ZrN in Fm-3m, no. 225 by DFT-r2SCAN (remark: not checked against measurements) -> area-normalised bulk conductance in the ballistic limit ([011] direction, 300 K) 1.13 ×10¹⁵ S/m²
Mo2N in I41/amd, no. 141 by RPBE on rescaled r2SCAN geometries (remark: not checked against measurements) -> area-normalised bulk conductance in the ballistic limit ([110] direction, 300 K) 0.903 ×10¹⁵ S/m²
RuSi in Pm-3m, no. 221 by PBEsol + non-self-consistent spin-orbit coupling on rescaled r2SCAN geometries (remark: not checked against measurements) -> area-normalised bulk conductance in the ballistic limit ([001] direction, 300 K) 0.439 ×10¹⁵ S/m²
Co in Fm-3m, no. 225 by DFT-PBEsol (remark: not checked against measurements) -> area-normalised bulk conductance in the ballistic limit ([011] direction, 300 K) 1.66 ×10¹⁵ S/m²
Ru in P63/mmc, no. 194 by PBEsol on rescaled r2SCAN geometries (remark: not checked against measurements) -> area-normalised bulk conductance in the ballistic limit ([0001] direction, 300 K) 1.69 ×10¹⁵ S/m²
Mo in Im-3m, no. 229 by DFT-r2SCAN (remark: not checked against measurements) -> area-normalised bulk conductance in the ballistic limit ([011] direction, 300 K) 1.15 ×10¹⁵ S/m²
Ag in Fm-3m, no. 225 by RPBE on rescaled r2SCAN geometries (remark: not checked against measurements) -> area-normalised bulk conductance in the ballistic limit ([100] direction, 300 K) 0.822 ×10¹⁵ S/m²
Cu3Al in Pmmn, with the a axis shorter than b by DFT-r2SCAN (remark: not checked against measurements) -> area-normalised bulk conductance in the ballistic limit ([001] direction, 300 K) 0.944 ×10¹⁵ S/m²
Ta in Im-3m, no. 229 by PBEsol on rescaled r2SCAN geometries (remark: not checked against measurements) -> area-normalised bulk conductance in the ballistic limit ([001] direction, 300 K) 1.85 ×10¹⁵ S/m²
NbP in I41md by DFT-r2SCAN (remark: not checked against measurements) -> area-normalised bulk conductance in the ballistic limit ([001] direction, 300 K) 0.0253 ×10¹⁵ S/m²
MoP in P-6m2, no. 187 by PBEsol + non-self-consistent spin-orbit coupling on rescaled r2SCAN geometries (remark: not checked against measurements) -> area-normalised bulk conductance in the ballistic limit ([11-20] direction, 300 K) 0.627 ×10¹⁵ S/m²
RuAl in Pm-3m, no. 221 by PBEsol on rescaled r2SCAN geometries (remark: not checked against measurements) -> area-normalised bulk conductance in the ballistic limit ([1-21] direction, 300 K) 1.37 ×10¹⁵ S/m²
NiAl in Pm-3m, no. 221 by RPBE on rescaled r2SCAN geometries (remark: not checked against measurements) -> area-normalised bulk conductance in the ballistic limit ([010] direction, 300 K) 0.966 ×10¹⁵ S/m²
Al in Fm-3m, no. 225 by RPBE on rescaled r2SCAN geometries (remark: not checked against measurements) -> area-normalised bulk conductance in the ballistic limit ([110] direction, 300 K) 1.44 ×10¹⁵ S/m²
NbAs in I41md, no. 109 by DFT-r2SCAN (remark: not checked against measurements) -> area-normalised bulk conductance in the ballistic limit ([11-1] direction, 300 K) 0.0297 ×10¹⁵ S/m²